Simulation summary

- Al3BN2P2 [No. 8]: HSE06 hybrid DFT mean electron effective mass 0.48 electron masses
- K6B2Sb2AsP [P1]: TASK mean electron effective mass 1.00 electron masses
- SrBa3Si2S8 [No. 5]: DFT (PBEsol) mean electron effective mass 0.92 electron masses
- Pb3Nb2O8 [R-3m]: r2SCAN+rVV10 mean electron effective mass 1.41 electron masses
- Rb2NaAlF6 [Fm-3m], on the lattice of K2NaAlF6: DFT (PBEsol) mean electron effective mass 0.48 electron masses
- ordered SrSe0.25Te0.75 [No. 65]: WC (remark: doubtful) mean electron effective mass 0.33 electron masses
- ScInW2O8 [P-3m1]: DFT (PBEsol) mean electron effective mass 1.18 electron masses
- BiCsS2 [No. 160]: mTASK mean electron effective mass 0.31 electron masses
- CaGe4O9 [No. 5]: SCAN+rVV10 mean electron effective mass 0.35 electron masses
- PtPb2S6 [No. 12]: r2SCAN+rVV10 mean electron effective mass 0.51 electron masses
- Ag2GaBSe2S2 [C2]: r2SCAN+D3(BJ) mean electron effective mass 0.18 electron masses
- Sn2Zn2Se3Te [No. 8]: DFT (PBEsol) (remark: doubtful: the gap is so narrow that the bands may be inverted) mean electron effective mass 0.31 electron masses
- ordered Sn0.25Si0.75O2 [No. 143]: DFT (PBEsol) mean electron effective mass 0.75 electron masses
- KRbTe5 [No. 8]: r2SCAN meta-GGA mean electron effective mass 0.20 electron masses
- BaLi2Se2 [No. 164]: DFT (PBEsol) mean electron effective mass 0.61 electron masses
- InSiS3 [No. 162]: HSE06+D3(BJ) mean electron effective mass 0.21 electron masses
- Mg2Zn4S3Te3 [P3m1]: DFT (PBEsol) mean electron effective mass 0.15 electron masses
- AlAgSe2O8 [No. 12]: DFT (PBEsol) mean electron effective mass 0.46 electron masses
- Zn4MgS4Te [No. 160]: DFT (PBEsol) mean electron effective mass 0.15 electron masses
- Zn2Mg3Se2Te3 [No. 44]: HSE06 hybrid DFT mean electron effective mass 0.18 electron masses
- CuScSe2 [No. 62]: DFT (PBEsol) mean electron effective mass 0.67 electron masses
- SbGa3Se4S2 [No. 8]: AK13 mean electron effective mass 0.56 electron masses
- PbSrNa2I6 [No. 146]: r2SCAN+SOC (remark: doubtful) mean electron effective mass 1.94 electron masses
- Cd3ZnS2Te2 [No. 42]: HLE16 mean electron effective mass 0.19 electron masses
- Cu4Na2K2TeSe3 [No. 8]: r2SCAN meta-GGA mean electron effective mass 0.11 electron masses
- defect chalcopyrite Al2HgTe4: DFT-LDA mean electron effective mass 0.27 electron masses
- ordered Mg0.4Zn0.6O [No. 119]: MVS mean electron effective mass 0.30 electron masses
- SnHfGe2O8 [No. 65]: DFT (PBEsol) mean electron effective mass 0.28 electron masses
- Cs3ClBr2 [No. 164]: DFT (PBEsol) mean electron effective mass 0.38 electron masses
- PSeCl [No. 160]: r2SCAN+D3(BJ) mean electron effective mass 0.32 electron masses
- RbAlGeBr6 [P312]: MS0 (remark: doubtful) mean electron effective mass 1.06 electron masses
- ordered Ba0.5Sr0.5Cl2 [No. 166]: HSE12 mean electron effective mass 0.39 electron masses